Computed values

With r²SCAN, we obtain for a substitutional tungsten dopant in cubic diamond (carbon) (charge state -1, 1 unpaired electron) (remark: rough, as its electronic state depends on the k-points) a displacement of W from the lattice site of 0.01 Å. With ωB97M-V/C-PCM//B3LYP-D4, we obtain for SnF3–OSn(OH)3 + H2O (aqueous Sn–O cleavage, SnO2 cluster model) (3 extra explicit H2O, pure water, hydrolysis reaction) (remark: this method missed its lab check; the metal has fewer neighbors than in many solids, so may react far more easily than its film; the metal may hold too few waters; ωB97M-V's barriers on metals are below measured ones; forms with a further bridge, which can be much lower, were left out) a Gibbs energy barrier at 25 °C (largest rise from the reactants or any minimum reached first) of 70.4 kJ/mol and a log10 of the Eyring rate per bond in s⁻¹ (25 °C, in pure water) of 0.5. Calculations on Ir(hfac)(CO)2(ads) → Ir(hfac)(CO)(ads) + CO(ads) on Ir(211) bearing 4.4 Al atoms per square nanometre (1.82 nm² cell, hfac: hexafluoroacetylacetonate) with rev-vdW-DF2 (remark: this method missed its lab check on clean surfaces' barriers) yield an energy of the transition state relative to the gas-phase reactant of -5.18 eV. With PBE0-D3(BJ) on r2SCAN+rVV10 geometries, we obtain for the reaction Si-Si + H2 → Si-H + H-Si of one molecule with one Si-Si bond in Si44O66 model of amorphous SiOₓ with x = 1.5 (at one 2.41 Å bond picked as typical, with the attacked Si bonded to 4 Si, and the leaving Si to 2 O and 2 Si at angles of 102°, 110° and 118° to the bond) (remark: the glass is a bond-switching model) a theoretical gap of the cell at Γ (before the molecule comes) of 5.01 eV, a theoretical gap of the cell at Γ (with the molecule beside it, before it reacts) of 5.00 eV, a theoretical gap of the cell at Γ (at the transition state) of 4.69 eV and a theoretical gap of the cell at Γ (in the product) of 4.83 eV. Calculations on Fe migration by the vacancy mechanism in NbSi2 (P6222) (on Nb's site, paired with a vacancy of Nb) with RPBE on r2SCAN geometries yield a magnetic moment of Fe (in the lowest state) of 0 μB. With binary-encounter-Bethe (BEB) theory on G0W0 levels//ωB97X-D3(BJ), we obtain for gaseous Ag(PMe3) (name: (trimethylphosphine)silver) (remark: not checked against measurements) a peak total electron-impact ionization cross section of 20.4 Å² and an electron energy at the peak of the ionization cross section of 68 eV. With r2SCAN with a full core hole, we obtain for an O atom (neighbours Ga at 1.89 Å (which has 4 O), Ga at 1.93 Å (4 O), Ga at 1.94 Å (4 O); 2.22 Å from the defect) at an O vacancy (charge +2; the missing O was bonded to 3 Ga; nearest metals Ga at 2.2 Å, Ga at 2.3 Å, Ga at 2.4 Å, Ga at 2.9 Å and Ga at 3.3 Å) in amorphous Ga-Zn oxide (Ga:Zn = 5:1) (1 eV broadening, energy scale calibrated to ZnO's measured peak) (remark: such values missed their lab check; a learned potential made the glass) an onset of the O K-edge absorption (where the cross-section reaches 0.25 Mb) of 532.93 eV, a centroid of the O K-edge absorption (over 528 to 548 eV) of 538.36 eV, a peak energy of the O K-edge absorption (1st of 3 peaks) of 534.3 eV, a peak energy of the O K-edge absorption (2nd of 3 peaks) of 537.6 eV and a peak energy of the O K-edge absorption (3rd of 3 peaks) of 544.1 eV. With RPBE on r2SCAN geometries, we obtain for Fe migration by the vacancy mechanism in MoP (P-6m2) (on Mo's site, paired with a vacancy of Mo, rich limits set by the pure elements or spontaneous vacancies, ignoring other compounds) (remark: the same calculation in r2SCAN missed its lab check; diffusion in real samples may be far faster) an activation energy of diffusion with equilibrium vacancies (Mo-rich) of 5.66 eV and an activation energy of diffusion with equilibrium vacancies (P-rich) of 4.41 eV. Calculations on boron incorporated on the arsenic sublattice in alpha-arsenic selenide (4e position, CN = 3 (Se), average neighbour distance 2.42 Å) with DD-RSH-CAM (remark: a charge may not be stable; a lower state may be missing) yield a transition level below conduction band (0/-2) of 0.05 eV. With r2SCAN+rVV10 with PBEsol's Born charges and ε∞, we obtain for BaTiO3 perovskite with 2 Nd on Ba sites and 1 barium vacancy per 8 f.u. (lowest-energy configuration located, stress-free, space-group symmetry P4mm, a_pc ≤ b_pc ≤ c_pc, clamped single domain at 0 K) (remark: this method missed its lab check; the cell is polar, so this may be a frozen ferroelectric's response) a permittivity between fields of ±1 MV/cm (along b) of 206, a polarization induced by 1 MV/cm (along b) of 18.11 μC/cm² and an energy density stored at 1 MV/cm (along b) of 5.68 J/cm³. Calculations on the CH3I/Pt(111) adsorption system with detailed balance with unit sticking on optB88-vdW//rev-vdW-DF2 (remark: the same calculation in rev-vdW-DF2 missed its lab check on binding energies) yield a log10 of the desorption rate constant in s⁻¹ (200 °C) of 4.6, a log10 of the desorption rate constant in s⁻¹ (300 °C) of 6.4 and a log10 of the desorption rate constant in s⁻¹ (400 °C) of 7.6. With HSE06, we obtain for a hydrogen interstitial defect neighboring calcium incorporated on the hafnium sublattice in monoclinic hafnia (total spin moment of 0 μB in the +1 charge state and 1 μB in the 0 charge state, with a metastable structure in the 0 charge state) (remark: one charge is never the lowest (negative U); the carrier changes its orbital on the way; one vibration describes it poorly; the host also self-traps holes; from an extrapolated curve; such barriers missed their lab check, and real ones can be far lower) a Marcus capture barrier (hole capture at charge 0) of 0.41 eV.